[r²SCAN] O8S2ScTl (P-3m1): slope of Eg versus pressure = 18.0 meV/GPa, computed hydrostatic deformation potential of the gap (dE_g/dlnV) = -0.51 eV, computed slope of the minimum direct gap vs. ln(V/V0) = -0.67 eV, inverse volume compressibility = 28.3 GPa
[r²SCAN] Ba4Ir3O12Ta (R-3m): slope of Eg versus pressure = 12.6 meV/GPa, computed hydrostatic deformation potential of the gap (dE_g/dlnV) = -1.83 eV, computed slope of the minimum direct gap vs. ln(V/V0) = -2.74 eV, inverse volume compressibility = 146 GPa
[r2SCAN+rVV10] Ca4SSe3 (P4/mmm): slope of Eg versus pressure = -44.1 meV/GPa, computed hydrostatic deformation potential of the gap (dE_g/dlnV) = 2.46 eV, computed slope of the minimum direct gap vs. ln(V/V0) = 2.46 eV, inverse volume compressibility = 55.8 GPa
[r²SCAN] BiLa3O7 (Cmcm): slope of Eg versus pressure = 23.7 meV/GPa, computed hydrostatic deformation potential of the gap (dE_g/dlnV) = -3.20 eV, computed slope of the minimum direct gap vs. ln(V/V0) = -3.44 eV, inverse volume compressibility = 135 GPa
[r²SCAN] As2Fe3Ti2 (R3m): slope of Eg versus pressure = 6.9 meV/GPa, computed hydrostatic deformation potential of the gap (dE_g/dlnV) = -1.41 eV, computed slope of the minimum direct gap vs. ln(V/V0) = -1.37 eV, inverse volume compressibility = 206 GPa
[r²SCAN] O6RuSr2Y (P21/c): slope of Eg versus pressure = -5.0 meV/GPa, computed hydrostatic deformation potential of the gap (dE_g/dlnV) = 0.75 eV, computed slope of the minimum direct gap vs. ln(V/V0) = 0.62 eV, relative change in magnetic moment per unit volumetric strain, (dM/M)/(dV/V) = 0.11, inverse volume compressibility = 150 GPa
[r²SCAN] Cu2S (Pnma): slope of Eg versus pressure = -63.3 meV/GPa, computed hydrostatic deformation potential of the gap (dE_g/dlnV) = 3.68 eV, computed slope of the minimum direct gap vs. ln(V/V0) = 4.50 eV, inverse volume compressibility = 58.1 GPa
[r2SCAN+U] MgMn2SnO6 (R3): slope of Eg versus pressure = -17.0 meV/GPa, computed hydrostatic deformation potential of the gap (dE_g/dlnV) = 2.86 eV, computed slope of the minimum direct gap vs. ln(V/V0) = 3.04 eV, relative change in magnetic moment per unit volumetric strain, (dM/M)/(dV/V) = 0.18, inverse volume compressibility = 168 GPa
[r2SCAN+U] F6Fe3O6Sb4 (R3m): slope of Eg versus pressure = -54.1 meV/GPa, computed hydrostatic deformation potential of the gap (dE_g/dlnV) = 3.96 eV, computed slope of the minimum direct gap vs. ln(V/V0) = 3.96 eV, relative change in magnetic moment per unit volumetric strain, (dM/M)/(dV/V) = 0.04, inverse volume compressibility = 73.1 GPa
[r2SCAN+U] BaLaMnO4 (Pnma): slope of Eg versus pressure = 17.7 meV/GPa, computed hydrostatic deformation potential of the gap (dE_g/dlnV) = -2.23 eV, computed slope of the minimum direct gap vs. ln(V/V0) = -1.96 eV, relative change in magnetic moment per unit volumetric strain, (dM/M)/(dV/V) = 0.20, inverse volume compressibility = 126 GPa
[r²SCAN] Ca2P2O7·2H2O (P-1): slope of Eg versus pressure = 74.8 meV/GPa, computed hydrostatic deformation potential of the gap (dE_g/dlnV) = -3.64 eV, computed slope of the minimum direct gap vs. ln(V/V0) = -4.45 eV, inverse volume compressibility = 48.6 GPa
[r2SCAN+U] Cs2Fe2K4O5 (C2/m): slope of Eg versus pressure = 114 meV/GPa, computed hydrostatic deformation potential of the gap (dE_g/dlnV) = -4.14 eV, computed slope of the minimum direct gap vs. ln(V/V0) = -3.91 eV, relative change in magnetic moment per unit volumetric strain, (dM/M)/(dV/V) = 0.09, inverse volume compressibility = 36.4 GPa